DFT results

With MS2, we obtain for In2PSb [No. 156] (at 2 GPa) a theoretical energy band gap of 0.00 eV. Calculations on HfTiSe4 [No. 65] with DFT (LDA) yield a mean atomic volume of 23.3 A^3/atom. Calculations on titanium orthosilicate [No. 65] ((001) biaxial strain, ε∥ = +1.5%, ε⊥ = 0) with HSEsol yield a theoretical direct band gap of 2.587 eV. Calculations on K2CaTiO4 [No. 25] with DFT-PBEsol yield a density ρ of 3.446 g/cc, a mean nearest-neighbour distance of 2.176 Å, a lattice parameter a of 3.118 Å, a unit-cell edge length b of 4.477 Å, a cell length c of 7.945 Å and an average Ca-site bond length (6 nearest neighbors) of 2.315 Å. Calculations on a sheet of ZrSnS4 (+2.4% uniaxial strain in its plane, at right angles to a shortest lattice vector, other dimensions held) with DFT-r2SCAN (remark: without LO-TO splitting) yield a maximum zone-center phonon frequency (no LO-TO splitting) of 345 1/cm. With DFT-PBEsol, we obtain for Sc3InB2N6 [C2] (remark: doubtful) a directionally averaged hole effective mass (harmonic mean) of 1.626 m_e. Calculations on PtSeTe [No. 156] (+1.2% [11-20] uniaxial strain) with DFT-PBEsol yield a theoretical energy band gap of 0.00 eV. Calculations on a 2D form of tungsten(IV) sulfide with SevenNet-0+D3(BJ) (machine-learned potential) (remark: without LO-TO splitting) yield a maximum zone-center phonon frequency (no LO-TO splitting) of 413 1/cm. With DFT-PBE, we obtain for NaCr2Pd3 [Imma] a highest spin moment of any atom of 3.430 Bohr magnetons. With PET-OMat-S (machine-learned potential), we obtain for SnGe4Se2Te3 [No. 107] (remark: without LO-TO splitting) a maximum zone-center phonon frequency (no LO-TO splitting) of 199 1/cm. With DFT-PBEsol, we obtain for HfV2TiSi8 [No. 8] a ΔHf of -0.50 eV atom⁻¹. With PBE+D3(BJ), we obtain for zirconium chloride [No. 13] (-2.4% [100] uniaxial strain) a strain energy Es of 0.842 meV per atom and a uniaxial normal stress (compression negative) of -0.330 GPa. With PW91, we obtain for AuCu3Sb4 [No. 10] a mean atomic volume of 21.1 A^3/atom. Calculations on Nb4Pd3P8 [No. 115] (at 6 GPa) with DFT-PBE yield a ΔV/V0 of -3.415 %. Calculations on hexagonal close-packed columbium with DFT-PBEsol yield a density of electronic states g(E) within roughly 0.2 eV on either side of the Fermi level of 1.349 states/eV per atom. With GFN1-xTB (tight binding), we obtain for Ga3AlO6 [No. 8] (-1.5% [001] uniaxial strain) a mean atomic volume of 11.0 A^3/atom.